DFT results

## amorphous InGaZnO4, O atom (neighbours Ga at 1.86 Å (which has 4 O), Zn at 2.07 Å (4 O), Ga at 2.18 Å (5 O), In at 2.27 Å (5 O); 2.53 Å from the defect) at an O vacancy (charge +1; the missing O was bonded to 1 In, 1 Ga and 1 Zn; nearest metals Ga at 1.8 Å, In at 2.1 Å, Zn at 2.7 Å, Zn at 3.0 Å and Ga at 3.4 Å)
DFT (r2SCAN) results
remark: a learned potential made the glass; this form is never the stable one in HSE06
site-projected s spin magnetisation (PAW sphere): 0.011 electrons
on-site p spin magnetisation within the PAW radius: 0.068 electrons